DFT results

Within SevenNet-0+D3(BJ) (machine-learned potential), monoclinic Ca₄PBiBrCl [P2/m, monoclinic] (remark: doubtful: the cell and its end members may not have kept one structure) is found to have a mixing enthalpy with respect to P2/m Ca₄PBiBr₂ and P2/m Ca₄PBiCl₂ of 15.35 meV per atom.